Computed values

According to Boltzmann equation in PET-MAD, on a structure that the potential relaxed and DFT didn't, ordered Mg₀.₂₅Zn₀.₇₅O (P3m1) (temperature: 300, grain: 20) has a mean LTC in 20 nm grains at 300 K from Boltzmann transport calculations using a machine-learned force field of 9.24 W/mK.
At the r²SCAN level, NiZnSi (P4/nmm) shows a bulk modulus B of 133 GPa.
According to r²SCAN+D4, As₂SiTe₄ (R3̄m) has a net spin moment of 0.00 μ_B/atom.
At the G₀W₀@r²SCAN level, AlCu₃Te₄ (Pmn2₁) (start: r²SCAN) shows a G0W0 quasiparticle lifetime of holes 2 eV below the Fermi level of 1.9 fs, a G0W0 hole inelastic mean free path at 2 eV of 0.2 nm and a G0W0 electron inelastic scattering length at 5 eV of 0.8 nm.
At the HSE06 level, CdSb₂ (I4₁22) shows a computed lowest direct bandgap of 0.74 eV.
According to r²SCAN, BIrK₃ (P4/nmm) has a shear modulus of elasticity of 10 GPa and a Young's modulus of 24 GPa.
At the r²SCAN level, B₃BeCsO₆ (Pna2₁) shows a calculated density of 3.21 g/cm3, a ΔE vs. competing phases of 30 meV/atom and a cohesive energy E_c of 6.28 eV/atom.
At the r²SCAN level, AcN (P6₃mc) shows a formation enthalpy of -1.29 eV/atom.
According to r²SCAN, Ta8O (I4/mmm) has a bulk modulus B of 226 GPa.
At the r²SCAN+DMFT at 600 K with no U on the anions and a fixed double counting, paramagnetic, from the conductivity under 0.5 eV level, AsCoNa (P4/nmm) (double counting: fixed, bands: r2scan, kelvin: 600, wavelength: 5000) shows a plasma energy from the DMFT conductivity integrated up to 0.5 eV of 3.45 eV.
At the r²SCAN+rVV10 level, BeCd₄Te₅ (I4̄) shows a phononic thermal conductivity κ_ph parallel to the crystallographic a axis at 300 K from the BTE at the r2SCAN level of 3.84 W/mK, a lattice contribution to the thermal conductivity along b at 300 K (Boltzmann transport, r2SCAN meta-GGA) of 3.84 W/mK, a c-axis lattice thermal conductivity at 300 K from the Boltzmann transport equation with r2SCAN of 3.25 W/mK, a thermal-conductivity-weighted median phonon mean free path at 300 K from r2SCAN BTE calculations of 185.9 nm, a Tr(κ_L)/3 of the isotopically pure material at 300 K (BTE, r2SCAN functional) of 3.68 W/mK and a four-phonon contribution to the total scattering rate of heat-carrying phonons at 300 K (BTE, r2SCAN) of 17.8 %.
According to AMSET without the carriers' screening of phonons (r²SCAN's bands fitted to HSE06's, with spin-orbit coupling), MgTe (R-3m) (temperature: 900, bands: hse06, carriers: electrons, doping: 19) has a Seebeck coefficient calculated with AMSET at 900 K and an electron concentration of 10¹⁹ cm⁻³ of -401 μV/K, an AMSET-calculated power factor (PF) at 900 K, maximised over electron concentration of 9.9 μW/(cm K²), an AMSET power factor at 900 K and optimal electron doping along the most favourable axis of 14.6 μW/(cm K²), an n-type power factor anisotropy at 900 K (AMSET, best-axis peak over worst-axis value at the same doping) of 21.1 and a maximum n-type thermoelectric figure of merit at 900 K for an assumed κ_L of 0.59.
At the r²SCAN level, Ga₂GeO₅ (Pbcm) shows an atomic volume of 12.4 Å^3/atom.
According to DD-r²SCANH with spin-orbit coupling, CaAs2O6 (C2/c) has a computed energy band gap of 7.43 eV.
In the lab, AlN (adamantine, P63mc) shows a band gap of 6.2 eV (300 K). According to HSE06, AlN (Pbam) has a computed energy band gap of 5.49 eV.
According to r²SCAN+U, BiLu₃Mo₂O₁₂ (P1̄) has a κ_L along a at 300 K (BTE, r2SCAN+U) of 2.56 W/mK, a r2SCAN+U phonon thermal conductivity in the b direction at 300 K from the Boltzmann transport equation of 3.43 W/mK, a c-axis lattice thermal conductivity at 300 K from the Boltzmann transport equation with r2SCAN+U of 1.67 W/mK, a largest principal value of the r2SCAN+U BTE lattice thermal conductivity tensor at 300 K of 3.44 W/mK, a mean free path at which the normalized cumulative κ_ph reaches 0.5 at 300 K in r²SCAN+U BTE calculations of 8.0 nm and an average κ_L at 300 K without isotope scattering (r2SCAN+U, phonon BTE) of 2.53 W/mK.